With r²SCAN, we obtain for Ba1 Br1 H1 O1 [P6$_{3}$mc] a V/N of 23.8 Å^3/atom.